Computed values

According to DFT-r2SCAN, Li2CdSnS4 (Pmn21) (+1.2% biaxial strain in the (001) plane) has a static εr of 8.
At the DFT-PBEsol level, magnesium oxide (+3% uniaxial strain along [111]) shows a static εr of 11. Measurements on unstrained MgO (periclase, Fm-3m) find a static permittivity of 9.8.
According to DFT-PBEsol, KBe2BO3F2 (#155) (at 5 GPa) has a static εr of 5.
According to DFT-PBEsol, ordered Sn0.5Si0.5O2 (#65) has a static εr of 13.
At the DFT-PBE level, ordered Sn0.5Ge0.5O2 (#82) (on the lattice of SnSiO4) shows a static εr of 6.
According to DFT (LDA), aluminum arsenide (+2.4% uniaxial strain along [001]) has a static εr of 12. In experiments on unstrained AlAs (F-43m), the static permittivity is 10.06 (300 K).
At the DFT (LDA) level, K3Cl2I (P-6m2) (at 8 GPa) shows a static εr of 4.
At the DFT-PBEsol level, ZrSi2N4 (#160) shows a static εr of 30.
At the DFT-PBEsol level, Sr3O2Se (#164) (on the lattice of Sr3O2S) shows a static εr of 17.
At the DFT-r2SCAN level, ordered AlP0.75As0.25 (#38) (+2.4% uniaxial strain along [010], other dimensions held) shows a static εr of 10.
At the DFT-PBEsol level, ordered AlSb0.75P0.25 (#215) (+2% uniaxial strain along [111]) (remark: doubtful) shows a static εr of 13.
According to DFT-PBE, ordered InAl0.5Ga0.5O3 (#146) (-1% biaxial strain in the (0001) plane) has a static εr of 14.
At the DFT-PBEsol level, ordered In0.2Ga0.6Al0.2P (#160) (+2.25% biaxial strain in the (0001) plane, other dimensions held) (remark: doubtful) shows a static εr of 13.
According to DFT-r2SCAN, Li2PNO2 (Cmc21) has a static εr of 6.
According to DFT-r2SCAN, Ga2Al2GeO8 (#12) has a static εr of 9.
At the DFT-PBEsol level, ordered Ga0.5Al0.5N (#156) (+0.8% biaxial strain in the (0001) plane) shows a static εr of 10.